When an ordered monolayer of the thiol C7H8S (R-SH → RS* + H*, R = benzyl, H* on a surface anion) on clean (0001) facet of α-phase Al2O3 (2.56 molecules per square nanometre, with 1 in the computational cell) is calculated with optB88-vdW on rev-vdW-DF2 geometries (remark: this kind of calculation missed its lab check; such changes were mostly too negative), the change in work function on coating (the step in the vacuum level, with no band bending) is -0.94 eV.
When an ordered monolayer of the carboxylic acid C9H18O2 (R-COOH → RCOO* + ½ H2, R = octyl) on clean Ta-terminated θ-TaN(0001) (5.38 molecules per square nanometre, with 2 in the computational cell) is calculated with r²SCAN+rVV10 on rev-vdW-DF2 geometries (remark: this kind of calculation missed its lab check; such changes were mostly too negative; a carboxylate has bent over, and binds through its carbon too), the change in work function on coating is -1.84 eV.